First-principles data

orthorhombic Ba2SrCdTe4 (space group Cmmm) by DFT-HSE06 → total energy with respect to the P2/m-ordered phase 40.93 meV per atom